Calculated properties

Compound & System & Functional & Remark & Result \\
\hline
gaseous SnHI2 & name: hydridodiiodotin & binary-encounter-Bethe (BEB) theory on G0W0 levels//ωB97X-D3(BJ) & not checked against measurements & electron-impact TICS at 10 eV 0.295 Å²; electron-impact TICS at 12 eV 2.19 Å²; electron-impact TICS at 15 eV 5.53 Å²; electron-impact TICS at 20 eV 9.71 Å²; electron-impact TICS at 30 eV 14.2 Å²; electron-impact TICS at 50 eV 16.2 Å² \\
gaseous SeMe2 & name: dimethylselenium & binary-encounter-Bethe (BEB) theory on G0W0 levels//ωB97X-D3(BJ) & not checked against measurements & electron-impact TICS at 10 eV 0.480 Å²; electron-impact TICS at 12 eV 1.14 Å²; electron-impact TICS at 15 eV 2.44 Å²; electron-impact TICS at 20 eV 5.07 Å²; electron-impact TICS at 30 eV 8.56 Å²; electron-impact TICS at 50 eV 11.0 Å² \\
gaseous Ga(NHMe) & name: (methylamido)gallium & binary-encounter-Bethe (BEB) theory on Hartree-Fock orbitals with an ωB97M-V threshold & not checked against measurements & electron-impact TICS at 10 eV 0.565 Å²; electron-impact TICS at 12 eV 1.33 Å²; electron-impact TICS at 15 eV 2.37 Å² \\
gaseous Al2Me6 & name: trimethylaluminium dimer & binary-encounter-Bethe (BEB) theory on G0W0 levels//ωB97X-D3(BJ) & not checked against measurements & electron-impact TICS at 10 eV 0.0179 Å²; electron-impact TICS at 12 eV 1.02 Å²; electron-impact TICS at 15 eV 3.83 Å²; electron-impact TICS at 20 eV 10.3 Å²; electron-impact TICS at 30 eV 19.0 Å²; electron-impact TICS at 50 eV 25.2 Å² \\